Q: What does transition-state theory on optB88-vdW//r2SCAN+rVV10 (no better than guessing on published processes) give for the initial uptake of tetrakis(tert-butoxo)hafnium with no inhibitor on clean Cu(111) surface versus an a-InGaZnO4 surface with 6.9 OH groups per nm² (precursor gas at 10 Pa) (remark: r2SCAN+rVV10 missed its lab check on sticking probabilities; first steps on ideal surfaces, not a film's selectivity; one patch of a glass that a learned potential made; the slab has a lower form; this approach missed its lab check on selectivity; uptake on InGaZnO4 may be too high)?
A: The orders of magnitude by which uptake on Cu(111) is faster than on InGaZnO4 at 150 °C is -0.5.

Q: What does transition-state theory on optB88-vdW//r2SCAN+rVV10 give for H2 adsorbed on amorphous Al2O3 with 7.2 OH/nm², functionalized by O-H* + MoO2Br2 → O-MoO2Br* + HBr (lateral cell area: 1.11 nm²) (remark: not checked against measurements; one patch of a glass that a learned potential made; the slab has a lower form)?
A: The molecular desorption activation energy from the local Arrhenius slope at 250 °C is 0.04 eV, the log10 of the first-order rate constant for molecular desorption in s⁻¹ at 150 °C is 12.7, the log10 of the first-order rate constant for molecular desorption in s⁻¹ at 250 °C is 12.8, the log10 of the first-order rate constant for molecular desorption in s⁻¹ at 350 °C is 12.8 and the log10 of the first-order rate constant for molecular desorption in s⁻¹ at 450 °C is 12.8.

Q: What does HSE06-D3(BJ)//r2SCAN+rVV10 give for the reaction O-H* + Mo(cht)(CO)3 → O-Mo(CO)3(cht·H)* (Mo(cht)(CO)3 = tricarbonyl(cycloheptatriene)molybdenum) on amorphous WO3, OH coverage 4.1 nm⁻² (native WOx model) (lateral cell area: 1.46 nm²) (remark: r2SCAN+rVV10 missed its lab check on barriers; a lower path may exist; one patch of a glass that a learned potential made)?
A: The Ea from the adsorbed state is 0.77 eV and the ETS − E(separated reactants) is -0.07 eV.

Q: What does transition-state theory on r2SCAN+rVV10 give for the reaction InMe3 → InMe2* + Me* (InMe3 = trimethylindium) at a full inhibitor layer of butanethiol (bound by BuSH → C4H9S* + ½ H2; 5.6 per nm²), less one molecule per cell, on clean (100) surface of TiN (supercell area 1.78 nm², p_gas = 10 Pa) (remark: not checked against measurements; from a constrained structure, not a true saddle; its electronic state is in doubt; the inhibitors move aside, over an unknown barrier; the reference layer relaxed to a lower form; the top may be a constrained point on the way into the layer; with estimated vibrations)?
A: The base-10 logarithm of the Arrhenius A factor for reaction from the adsorbed precursor state in s⁻¹ at 250 °C is 11.2 and the log10 of the first-order rate constant for reaction of the adsorbed species, in s⁻¹, at 250 °C is 3.2.

Q: What does transition-state theory on HSE06-D3(BJ)//r2SCAN+rVV10 (no better than guessing on published processes) give for the initial uptake of tetrakis(ethylmethylamido)hafnium with no inhibitor on Si0.5Ge0.5(100)-(2×1):H with one H bonded to each dimer atom versus amorphous SiO2 with 4.1 OH per square nanometre (precursor gas at 10 Pa) (remark: r2SCAN+rVV10 missed its lab check on sticking probabilities; first steps on ideal surfaces, not a film's selectivity; one patch of a glass that a learned potential made; the slab has a lower form; this approach missed its lab check on selectivity; uptake on SiO2 may be too high)?
A: The log10 of the uptake rate on SiGe:H relative to that on SiO2, 150 °C is -0.1, the log10 of the uptake rate on SiGe:H relative to that on SiO2, 250 °C is -0.8 and the log10 of the uptake rate on SiGe:H relative to that on SiO2, 350 °C is -1.7.

Q: What does r2SCAN+rVV10 give for tricarbonyl(trimethylenemethane)ruthenium adsorbed on a full inhibitor layer of 1-hexene (bound by BuCHCH2 → C6H11* + ½ H2; 4.4 per nm²) on Ru(0001) (clean surface) (lateral cell area: 1.57 nm²) (remark: not checked against measurements)?
A: The E_ads of the molecule (negative = bound) is -0.55 eV.

Q: What does transition-state theory on rev-vdW-DF2//r2SCAN+rVV10 give for the reaction Mo(CO)2(NO)* + H2 → MoH(CO)2(NO)* + H* (with that H on an atom that held the fragment) on methylated amorphous SiO2 (a model of SiOCH), with 2.8 Si-CH3 and 1.4 OH per nm², carrying the product of O-H* + Mo(MeCp)(CO)2(NO) → O-Mo(CO)2(NO)* + MeCpH (supercell area 1.45 nm², p_gas = 10 Pa) (remark: not checked against measurements; one patch of a glass that a learned potential made; the slab may have a lower form; with estimated vibrations)?
A: The log10 of the first-order rate constant for reaction of the adsorbed species, in s⁻¹, at 250 °C is 3.5.

Q: What does rev-vdW-DF2//r2SCAN+rVV10 give for the reaction O-[C5H5N]* + MoO2Cl2 → O-MoOCl2(O[C5H5N])* at a full inhibitor layer of pyridine (bound by pyridine → C5H4N* + H*; 2.0 per nm²), less one molecule per cell, on amorphous MoO3 with 4.1 OH per nm² (a model of molybdenum's native oxide) (1.46 nm² cell) (remark: not checked against measurements; a lower path may exist; a structure isn't fully relaxed; from a constrained structure, not a true saddle; its electronic state is in doubt; one patch of a glass that a learned potential made)?
A: The ETS − E(separated reactants) is 1.44 eV and the Ea from the adsorbed state is 2.44 eV.

Q: What does transition-state theory on rev-vdW-DF2//r2SCAN+rVV10 give for the reaction SiH(NMe2)3 → Si(NMe2)3* + H* (SiH(NMe2)3 = tris(dimethylamino)silane) at a full inhibitor layer of butanethiol (bound by BuSH → C4H9S* + ½ H2; 6.1 per nm²) on W(110) (clean surface) (supercell area 1.48 nm², p_gas = 10 Pa) (remark: not checked against measurements; from a constrained structure, not a true saddle; the inhibitors move aside, over an unknown barrier; with estimated vibrations)?
A: The Arrhenius activation energy for reaction from the adsorbed state (250 °C) is 8.06 eV, the log10 of the first-order rate constant for reaction of the adsorbed species, in s⁻¹, at 250 °C is -67.3 and the log10 of the reactive sticking probability at 250 °C is -82.8.

Q: What does ωB97M-V//r2SCAN+rVV10 give for MoOCl4 adsorbed on hydroxylated wurtzite ZnO(0001), with 5.6 bridging OH per nm² (1.08 nm² cell) (remark: not checked against measurements; a lower, reacted state exists; includes a rearrangement of the surface; the polar slab has an unscreened field)?
A: The E_ads of the molecule (negative = bound) is -3.49 eV.

Task: estimate the optB88-vdW//r2SCAN+rVV10 result for H2 adsorbed on amorphous Ta2O5 with 4.7 OH/nm², functionalized by O-H* + MoOF4 → O-MoOF3* + HF (lateral cell area: 1.27 nm²) (remark: not checked against measurements; one patch of a glass that a learned potential made; the precursor's own reaction is doubtful; the slab has a lower form).
Answer: E_ads of the molecule (negative = bound) -0.10 eV

Task: estimate the transition-state theory on optB88-vdW//r2SCAN+rVV10 result for tricarbonyl(trimethylenemethane)ruthenium adsorbed on a full inhibitor layer of acetylacetone (enol) (bound by Hacac → C5H7O2* + ½ H2; 3.3 per nm²), less one molecule per cell, on Mo(110) (clean surface) (lateral cell area: 1.54 nm²) (remark: not checked against measurements; it binds more strongly between the inhibitors; rates may be too high at low temperature; with estimated vibrations).
Answer: log10 of the first-order rate constant for molecular desorption in s⁻¹ at 150 °C 10.0 and log10 of the first-order rate constant for molecular desorption in s⁻¹ at 250 °C 11.9

Q: What does rev-vdW-DF2//r2SCAN+rVV10 give for the reaction MoO2Cl2 → MoO2Cl* + Cl* on bare Cu(110) (1.08 nm² cell) (remark: not checked against measurements; a structure isn't fully relaxed)?
A: The energy of the adsorbed products relative to the separated reactants, with surface annealing is -2.20 eV.

Task: estimate the RPBE//r2SCAN+rVV10 result for the reaction Ru(EtCp)(NC4H4) → Ru(EtCp)* + NC4H4* (Ru(EtCp)(NC4H4) = (ethylcyclopentadienyl)(pyrrolyl)ruthenium) on Pt(111) (clean surface) (lateral cell area: 1.07 nm²) (remark: r2SCAN+rVV10 missed its lab check on barriers; a lower, reacted state exists; its electronic state is in doubt).
Answer: Ea from the adsorbed state 1.13 eV

Task: estimate the transition-state theory on HSE06-D3(BJ)//r2SCAN+rVV10 result for the reaction O-[C3H9Si]* + HfI4 → O-HfI3* + [C3H9Si]I at a full inhibitor layer of (dimethylamino)trimethylsilane (bound by SiMe3(NMe2) + H* → SiC3H9* + C2H7N; 2.5 per nm²), less one molecule per cell, on amorphous HfO2 with 6.7 OH/nm² (supercell area 1.19 nm², p_gas = 10 Pa) (remark: not checked against measurements; one patch of a glass that a learned potential made; with estimated vibrations).
Answer: log10 of the site-normalized net reaction rate in s⁻¹ at 350 °C, with competing channels neglected 0.4

Task: estimate the transition-state theory on r2SCAN+rVV10 result for tetrakis(dimethylamido)hafnium adsorbed on a full inhibitor layer of (dimethylamino)trimethylsilane (bound by SiMe3(NMe2) → SiC4H12N* + CH3*; 1.1 per nm²) on bare W-terminated WC(0001) (supercell area 0.88 nm², p_gas = 10 Pa) (remark: not checked against measurements; with estimated vibrations).
Answer: log10(equilibrium coverage) of the molecularly adsorbed species at 250 °C, as a fraction of sites and with reactions neglected -6.3

Q: What does optB88-vdW//r2SCAN+rVV10 give for the reaction Si-H* + RuO4 → Si-(RuO4·H)* on Si(100)-(2×1) surface with one OH and one H per dimer and all OH groups aligned on one side of the row (lateral cell area: 1.18 nm²) (remark: not checked against measurements; a structure isn't fully relaxed; its electronic state is in doubt; other bonds change too)?
A: The final-state energy with products adsorbed, relative to reactants at infinite separation is -2.96 eV.

Q: What does r2SCAN+rVV10 give for the reaction O-H* + HfCpCl3 → O-Hf(C5H5)Cl2* + HCl (HfCpCl3 = trichloro(cyclopentadienyl)hafnium) on amorphous-like RuO2 layer on Ru(0001) with 3.8 surface OH per nm² (modelling Ru's native oxide) (lateral cell area: 1.57 nm²) (remark: not checked against measurements; a structure isn't fully relaxed; one patch of a glass that a learned potential made; other bonds change too)?
A: The final-state energy with products adsorbed, relative to reactants at infinite separation is -0.69 eV and the byproduct desorption energy, E_des is 0.04 eV.

Task: estimate the r2SCAN+rVV10 result for H2 adsorbed on β-Si3N4(0001) with 6.0 OH and 6.0 NH per nm², carrying the product of O-H* + Ru(acac)2(CO)2 → O-Ru(acac)(CO)2* + Hacac (1.50 nm² cell) (remark: the precursor's own reaction is doubtful; the slab has a lower form).
Answer: supercell dipole moment change due to adsorption, positive when the positive end points to the vacuum 0.48 e Å, zero-point energy correction to the adsorption energy 0.18 eV and harmonic entropy change of adsorption, ΔS_ads(250 °C, 1 bar) -124 J/(mol K)

Q: What does optB88-vdW//r2SCAN+rVV10 give for the reaction BuSH → SH* + C4H9* (BuSH = butanethiol) on bare cubic TaN(100), distorted (lateral cell area: 1.54 nm²) (remark: r2SCAN+rVV10 missed its lab check on barriers; a structure isn't fully relaxed; its electronic state is in doubt; the ideal slab's distortion is peculiar to this cell)?
A: The Ea from the adsorbed state is 0.83 eV and the ETS − E(separated reactants) is -0.49 eV.

Q: What does transition-state theory on HSE06-D3(BJ)//r2SCAN+rVV10 give for the reaction Ge-H* + RuO4 → Ge-(RuO4·H)* on OH/H-terminated Si0.5Ge0.5(100) (Si-OH and Ge-H on every dimer, alternating from side to side along the row) (supercell area 1.22 nm², p_gas = 10 Pa) (remark: r2SCAN+rVV10 missed its lab check on sticking probabilities; a lower, reacted state exists; an electron probably moves on adsorption; its electronic state is in doubt; one random arrangement of the alloy)?
A: The Arrhenius activation energy for reaction from the adsorbed state (250 °C) is 0.10 eV and the log10 of the first-order rate constant for reaction of the adsorbed species, in s⁻¹, at 250 °C is 11.0.

Q: What does r2SCAN+rVV10 give for the reaction SiC5H14N* → SiC4H12N* + CH* + H* at a full inhibitor layer of (dimethylamino)trimethylsilane (bound by SiMe3(NMe2) → SiC5H14N* + ½ H2; 1.9 per nm²) on Ir(111) (clean surface) (lateral cell area: 1.59 nm²)?
A: The Bader charge on the reacting Si atom in the transition state is 2.87 e, the Bader charge on the reacting C atom in the transition state is -0.92 e and the Bader charge on the reacting N atom in the transition state is -1.33 e.